Simulation summary

Al(111) slab, initially bare, with H surface coverage of 29.0 atoms per square nanometre, 0.83 nm² cell by r2SCAN+rVV10 (remark: a rebuilt layer, which a real surface needn't reach; from a provisional projection) → ICOHP_avg before modification (unbroken backbonds to Al neighbors, lifted surface Al coordinated to 4 added H) -2.22 eV, average ICOHP per intact back bond to Al on the modified surface (raised surface Al coordinated by 4 added H) -1.95 eV